Computed values

Task: estimate the HSE result for Ta incorporated on the Hf sublattice (Ta_Hf) in HfO2 (hafnium oxide) in Pca2_1.
Answer: total magnetic moment in charge state +1 0 μ_B, total magnetic moment in charge state 0 1 μ_B and total magnetic moment in charge state -1 2 μ_B

Q: What does HSE give for the Ca–Nb complex (Ca_Zr–Nb_Zr) in monoclinic zirconia in P2_1/c?
A: The total magnetic moment in charge state -1 is 0 μ_B, the total magnetic moment in charge state -2 is 1 μ_B and the total magnetic moment in charge state -3 is 2 μ_B.